DFT results

PET-MAD-S 1.6 (machine-learned potential) gives La2Rh3Hg (R-3m) a volume of 20.1 A^3/atom.
GGA-PBEsol predicts that ScTiFe2 (P4/mmm) (remark: doubtful) has a spin polarisation near the Fermi level of -36.91 %.
MACE-MPA-0 (machine-learned potential) predicts that CuPd2In2 (P-3m1) (remark: without LO-TO splitting) has an ω_max(Γ) of 164 cm-1.
PET-MAD-S 1.6 (machine-learned potential) predicts that KIn3As2Se2 (P-4m2) (remark: without LO-TO splitting) has an ω_max(Γ) of 232 cm-1.
N12 gives Zn3Se2Te (P31m) an electron effective mass m* of 0.11 m0.
LDA+U gives LuOI (P4/nmm) (on the lattice of NpOI) a calculated Eg of 2.97 eV.
r2SCAN meta-GGA predicts that VAu2 (Cmcm) (+3.6% biaxial strain in the (010) plane, other dimensions held) (remark: doubtful) has a strain energy Es of 40.12 meV/atom and a mean in-plane stress σ∥ (positive = tensile) of 9.440 GPa.
SevenNet-0 (machine-learned potential) predicts that ordered Mg0.2Zn0.8S0.2Te0.8 (I-4m2) (+3% strain applied along the [110] axis) has a volume of 28.6 A^3/atom.
rev-vdW-DF2 predicts that SnPt2S2Se4 (P3m1) (+2.4% strain applied along the [1-100] axis) has a volume of 21.6 A^3/atom.
HSE06 hybrid DFT gives ordered SnSe1.5Te0.5 (P-6m2) (same cell size and shape as Ti2Se3Te) a calculated Eg of 0.00 eV.
PET-OMat-S (machine-learned potential) gives MnWCr10 (P-1) (remark: without LO-TO splitting) an ω_max(Γ) of 340 cm-1.
r2SCAN meta-GGA gives ordered Hf0.5Zr0.5N (P-6m2) (relaxed from P-6m2) a density of states N(E) averaged over approximately EF ± 0.2 eV of 0.257 states/eV per atom.
vdW-DF predicts that W4NiGaS8 (F-43m) has a calculated Eg of 0.00 eV.
GGA-PBEsol gives zinc diphosphide (ZnP2) (R3m) a density of states N(E) averaged over approximately EF ± 0.2 eV of 0.308 states/eV per atom and a Fermi velocity averaged over the Fermi surface of 9.856 10⁵ m/s.
PET-OMat-S (machine-learned potential) gives NiAgCu6 (Pmm2) a Voigt–Reuss–Hill shear modulus of 43.31 GPa, a polycrystalline Young's modulus (Hill) of 117.8 GPa, a maximum phonon frequency at Γ (simulation cell) of 261.5 cm-1, a Poisson's ratio from the Hill-averaged bulk and shear moduli of 0.360, a polycrystalline longitudinal sound velocity of 4.655 km/s and a S-wave velocity of the polycrystalline material of 2.179 km/s.
GGA-PBEsol gives ordered Si0.5Ge0.3Sn0.2 (Cm) (-1.5% strain applied along the [001] axis) a strain energy Es of 2.371 meV/atom and a stress along the uniaxial loading direction (positive for tension) of -2.100 GPa.
GGA-PBEsol gives V2WCr2 (R-3m) (remark: without LO-TO splitting) an ω_max(Γ) of 308 cm-1.
r2SCAN meta-GGA gives PdPt3Si4 (P-1) (-1.5% strain applied along the [100] axis) a maximum distance from Pt to its first-shell neighbors of 2.959 angstrom and an average Poisson strain of 0.493 %.
WC gives Sr3WS6 (C2/m) (remark: doubtful) a mh* (harmonic average over directions) of 0.460 m0.
HSE06 hybrid DFT predicts that TaCu2 (Immm) (remark: doubtful) has a density of states N(E) averaged over approximately EF ± 0.2 eV of 0.245 states/eV per atom.
GGA-PBEsol predicts that K2ScTlCl6 (R3) (R3 order with 30% unlike pairs) has a calculated Eg of 3.50 eV.
DFT-LDA gives MnC2N2S2 (C2/m) (parallel magnetic moments) a magnetic moment per atom of 0.71 μB per atom.
vdW-DF3-opt2 gives Sc3Au2Zn2In2 (Cm) (on the lattice of Sc3Au2Al2Zn2) a density of states N(E) averaged over approximately EF ± 0.2 eV of 0.602 states/eV per atom.
v2-sregTM gives alpha-molybdenum diboride (-0.5% strain applied along the [1-100] axis) a density of states N(E) averaged over approximately EF ± 0.2 eV of 0.497 states/eV per atom and a Fermi velocity averaged over the Fermi surface of 6.438 10⁵ m/s.